## RbNaMg2H6 [P4/mmm]
r2SCAN results
magnetization M: 0.00 μB/atom

## cubic Mg$_2$ThSm [Fm-3m]
r2SCAN results
remark: 4f moments left out
magnetization M: 0.00 μB/atom